formula	symmetry	case	functional	result
delafossite CuInO2	R-3m, no. 166	Cu_i^×, (0001) biaxial strain ε = -2%, 28-atom cell, relative to the pure elements	PET-OMat-S (machine-learned potential)	defect formation enthalpy ΔHf 2.12 eV
LaYO3	P3m1, no. 156	Zr_Y, 25% Zr doping	HSE06@PBE	calculated maximum gap around the Fermi energy 4.029 eV; calculated energy gap between occupied and unoccupied states 0.809 eV; net spin magnetization integrated over the cell 1 μB; largest local magnetic moment (spin contribution) 0.179 μB